Computed values

At the HSE06 level, H4 La4 S2 Se1 Te1 (C2/m) ((010) biaxial strain, ε = +0.75%) shows a calculated bandgap energy of 2.77 eV.

According to PBEsol, La6P2SeS3 (C2) has a density of states within about 0.4 eV of the Fermi energy of 0.455 states/eV per atom, a maximum zone-centre vibrational frequency of the computational cell of 270.3 1/cm and an E_mix (ref. La₃PSe₂ and La₃PS₂, both Immm) of 2.775 meV/atom.